DFT results

α-cristobalite SiO2(101) with 4.9 single silanols per nm², band of the twist of CH2 bonded to C and O (the lower in wavenumber of 2 such; one mode per cell) at the reacting site after the step O-HfCl3* + glycol → O-HfCl2(OCH2CH2OH)* + HCl (earlier: HfCl4 binds at O-H and loses Cl as HCl), 1.6 nm² cell; rev-vdW-DF2 (remark: such values missed their lab check in r2SCAN+rVV10; the product may have lower forms); vibrational frequency in the harmonic approximation 1206 cm-1